Computed values

optB88-vdW gives Cr2 N5 Nb2 W1 (Imm2) a N(E) within ~0.2 eV of E_F of 0.393 states/eV per atom, a spin polarization near E_F of -0.36 % and a maximum atom-resolved spin moment of 2.331 μ_B.
DFT-LDA predicts that Au5 Co1 Ni2 (I4/mmm) has a N(E) within ~0.2 eV of E_F of 1.143 states/eV per atom, a spin polarization near E_F of -70.28 % and a maximum atom-resolved spin moment of 1.803 μ_B.
rev-vdW-DF2 predicts that Mo1 S2 Te2 Ti1 (P6̄m2) (+1.5% biaxial strain in the (0001) plane) has a N(E) within ~0.2 eV of E_F of 0.661 states/eV per atom, a spin polarization near E_F of 31.52 %, a maximum atom-resolved spin moment of 0.192 μ_B, an E_strain of 4.028 meV atom⁻¹ and an average of the two in-plane principal stresses (tension taken as positive) of 2.177 GPa.
PBEsol+SOC predicts that TaTiCoIn (P4mm) has a N(E) within ~0.2 eV of E_F of 0.765 states/eV per atom, a maximum atom-resolved spin moment of 0.590 μ_B and a largest magnitude of the atomic orbital moment μ_L of 0.036 μ_B.
GGA-PBEsol gives Al2TeS (P4/mmm) (on the lattice of Ga2TeS) a N(E) within ~0.2 eV of E_F of 0.354 states/eV per atom and an average band velocity magnitude at E_F of 8.481 10⁵ m/s.
r2SCAN meta-GGA predicts that MnIrO4 (P2/m) (+1% biaxial strain in the (100) plane) (remark: doubtful) has a N(E) within ~0.2 eV of E_F of 0.320 states/eV per atom, a spin polarization near E_F of 79.72 % and a maximum atom-resolved spin moment of 2.873 μ_B.
GGA-PBEsol predicts that Al3 Li7 (C2/m) (on the lattice of Ag7Al3) (remark: doubtful) has a N(E) within ~0.2 eV of E_F of 0.379 states/eV per atom.
r2SCAN-L predicts that Hf2SnS4Te2 (P3m1) (-2.4% biaxial strain in the (0001) plane, other dimensions held) has a N(E) within ~0.2 eV of E_F of 0.262 states/eV per atom.
HISS gives B2 Fe1 Ir1 Y1 (I4̄m2) a N(E) within ~0.2 eV of E_F of 0.127 states/eV per atom.
r2SCAN meta-GGA gives InPbSb (P63mc) (-1.5% biaxial strain in the (0001) plane) a N(E) within ~0.2 eV of E_F of 0.355 states/eV per atom, an E_strain of 2.766 meV atom⁻¹ and an average of the two in-plane principal stresses (tension taken as positive) of -0.981 GPa.
DFT-LDA predicts that Ag2 Al3 Cu3 Ni2 (Cm) (at 12 GPa) has a N(E) within ~0.2 eV of E_F of 0.365 states/eV per atom.
SG4 predicts that Nb6 Ta1 (I4/mmm) (+2.4% biaxial strain in the (001) plane, other dimensions held) has a N(E) within ~0.2 eV of E_F of 1.633 states/eV per atom.
GGA-PBEsol gives BaAl4 (I4/mmm) (-0.75% biaxial strain in the (001) plane) a N(E) within ~0.2 eV of E_F of 0.267 states/eV per atom, an E_strain of 0.779 meV atom⁻¹ and an average of the two in-plane principal stresses (tension taken as positive) of -0.747 GPa.
AM05 predicts that Ti4Mn3Rh (P4/mmm) has a N(E) within ~0.2 eV of E_F of 0.871 states/eV per atom.
HSE06 hybrid DFT predicts that As6 Mo1 Nb3 (Cm) (at 3 GPa) has a N(E) within ~0.2 eV of E_F of 0.263 states/eV per atom.
GGA-PBEsol gives Sc2In2SbTe3 (Imm2) a N(E) within ~0.2 eV of E_F of 0.394 states/eV per atom.